Calculated properties

(116) CdGeN2 surface [I-42d]; r²SCAN+rVV10; surface energy per unit area: 2.05 J m⁻²
AlCr3O6 [R3]; r2SCAN; formation energy from the elements: -2.64 eV atom⁻¹
(001) YVRu2 surface [P4/mmm]; r2SCAN; surface energy per unit area: 1.44 J m⁻²
NaAlSe2 [Cc]; r2SCAN; magnetization M: 0.00 μB/atom